S_Al at the Σ3 (112)[1-10] STGB in CsCl-type RhAl, solute on the roomiest Al site, 0.87 nm² of boundary per solute atom
functional: r2SCAN
remark: not checked against measurements
segregation energy relative to a substitutional site in bulk RhAl (negative = favorable segregation): -0.93 eV